amorphous InGaZnO4, Zn atom (bonded to 4 O; 3.71 Å from the defect) at an O vacancy holding one H (charge +1; as H on metal; the missing O was bonded to 2 In and 2 Zn; nearest metals In at 2.0 Å, Zn at 2.2 Å, Zn at 2.2 Å, In at 2.6 Å and Zn at 3.2 Å)
functional: r2SCAN meta-GGA
remark: such values missed their lab check; a learned potential made the glass
⁶⁷Zn C_Q: 35.2 MHz
EFG tensor asymmetry: 0.54